Simulation summary

DFT-LDA run on SrGeN2(0 0 1) surface (P2_1/c), 5.2 Å film finished: ionization energy = 3.6 eV
HSE06 hybrid DFT run on MnAl5 (P21/m) finished: density of states within about 0.4 eV of the Fermi level = 0.336 states/eV per atom
HSE06 hybrid DFT run on NiBa3O4 (R-3c), lutetium substitutional on barium, 1 in 12 finished: substitution energy = -1.2 eV
HSE06 hybrid DFT run on Al5PtCo4(1 1 0) surface (P4/mmm), 4.0 Å film (remark: doubtful: the run may have ended in a false, metastable or unconverged electronic or spin state) finished: density of states within about 0.2 eV of the Fermi level = 0.248 states/eV per atom, spin polarisation near the Fermi level = 25.48 %, largest spin moment on one atom = 1.764 μB
DFT (PBEsol) run on FeSc2Si2 (Immm) finished: volume = 16 Å³/atom
vdW-DF2 run on Zn3Mg4 (R-3) finished: density of states within about 0.4 eV of the Fermi level = 0.319 states/eV per atom
DFT (PBEsol) run on AlB2N3, oxygen substitutional on nitrogen in a sheet, 8.33% O (remark: doubtful: the moment doesn't fit the electron count, so bands are partly filled on this k-mesh) finished: net spin moment of the cell = 0.621 μB, largest spin moment on one atom = 0.013 μB
r2SCAN meta-GGA run on PdPt5 (P4/mmm) finished: lattice constant a = 2.783 Å, lattice constant c = 11.78 Å
HSE06 hybrid DFT run on AlWO4 (C2/m), lead substitutional on tungsten, 1 in 8 finished: lattice constant a = 9.111 Å, lattice constant b = 5.802 Å, lattice constant c = 4.559 Å, mean distance from the doped site to its 6 nearest neighbours = 2.121 Å, change in volume per atom = 2.005 %
TM run on Bi3In3S8 (R-3m) finished: density of states within about 0.4 eV of the Fermi level = 0.240 states/eV per atom
DFT-LDA run on TaMoS2Se2 (P2/m), sheet, 1 layer finished: density of states within about 0.2 eV of the Fermi level = 0.553 states/eV per atom
r2SCAN meta-GGA run on Ga2Ag2GeO6 (C2/m) finished: hole mass (harmonic mean over directions) = 1.858 m_e, shear modulus (Hill average) = 38.77 GPa, Young's modulus (Hill average) = 105.5 GPa, Poisson's ratio (Hill average) = 0.361, longitudinal speed of sound in a polycrystal = 5.350 km/s, transverse speed of sound in a polycrystal = 2.495 km/s
MACE-MPA-0 (machine-learned potential) run on Cu4Hg2Sn2SeSTe6 (Cm) finished: bulk modulus = 42 GPa
r2SCAN meta-GGA run on Ti3SiO8 (Cm), neutral titanium vacancy (5-fold site), 36-atom cell finished: mean outward shift of the defect site's first shell of neighbours = 0.086 Å, largest shift of a host atom = 0.734 Å
r2SCAN meta-GGA run on Sn2HgS3 (I4/mmm), (001) surface, 17.7 Å film finished: density of states within about 0.2 eV of the Fermi level = 0.110 states/eV per atom
HISS run on AlPt5(1 0 0) surface (C2/m), 11.5 Å film finished: density of states within about 0.2 eV of the Fermi level = 0.501 states/eV per atom
HSE06 hybrid DFT run on AgSbS3 (C2/m) (remark: doubtful: it includes the strain energy of another functional's geometry) finished: formation energy = -0.1 eV/atom
HSE06 hybrid DFT run on europium orthotantalate (C2/c), chlorine substitutional on oxygen (3-fold site), 1 in 16 finished: density of states within about 0.4 eV of the Fermi level = 0.217 states/eV per atom, spin polarisation near the Fermi level = 100 %, net spin moment of the cell = 25 μB, largest spin moment on one atom = 6.294 μB
HISS+SOC run on ZrTeS4 (P2/m), sheet, 4 layers finished: electron affinity = 4.7 eV
PET-OMat-S (machine-learned potential) run on ordered AlP0.5Sb0.5(1 1 0) surface (I-42d), 6.2 Å film finished: surface energy = 0.7 J/m2
r2SCAN meta-GGA run on L12 TaIr3 (Pm-3m), Mn substituting for Ir, 1 in 24 (remark: doubtful) finished: net spin moment of the cell = 3.097 μB
HSEsol run on Ga2In2BAs5 (Cm) finished: calculated smallest direct gap = 0.777 eV
mBEEF run on Nb2TiZnO8 (P2), neutral titanium antisite on the niobium site (4-fold site), 24-atom cell (remark: doubtful: the cell's symmetry or starting geometry may have kept it from a lower structure) finished: largest spin moment on one atom = 0.223 μB
r2SCAN meta-GGA run on NbCrTe5 (P21/m), (010) surface, 9.3 Å film finished: work function = 5.0 eV